Computed values

Calculations on Mg3Au2In3Ge (Cm) with HSE (remark: doubtful: the cell and its end members may not have kept one structure) yield a ΔE_mix vs. C2/m Mg3Au2Ge4 and C2/m Mg3Au2In4 of 8.262 meV atom⁻¹.